Calculated properties

RhMn₃N antiperovskite
functional: r2SCAN meta-GGA
formation energy per atom: -0.51 eV/atom

as-grown Ge:Al (Al concentration 10^20.2 cm⁻³, growth at 690 °C)
functional: VASP (PBEsol with hybrid band edges)
common logarithm of the number of holes per cubic centimeter: 20.20
acceptor binding energy: 0.00694 eV

tripotassium phosphate (K₃PO₄) (#62), oxygen self-interstitial (Oᵢ)
functional: r2SCAN meta-GGA
interstitial oxygen binding energy: -1.02 eV
excess volume of the cell with one added O atom over the pristine cell: 10.7 Å^3
change in total cell magnetisation on addition of one oxygen atom: 0.00 Bohr magnetons

H2N–Si–NH–Si–Br dimers at +1.5% strain
functional: DFT (PBE)
energy cost of strain and steric crowding: 0.27 eV per dimer
ionisation energy: 4.63 eV